Simulation summary

Calculations on V5S8 in No. 12 with DFT (PBEsol) (remark: the magnetic order is undecided) yield a net spin moment of 0.00 Bohr magnetons per atom.
Calculations on GaZn2Ir4Si in No. 166 with r2SCAN meta-GGA yield a net spin moment of 0.00 Bohr magnetons per atom.